Computed values

Calculations on Ge2 Li1 N6 Na1 Si2 in Cm with optB88-vdW (remark: doubtful: it includes the strain energy of another functional's geometry) yield an energy of mixing ΔE_mix (reference states: NaGeSiN3 and LiGeSiN3, both in space group Cm) of 35.09 meV/atom.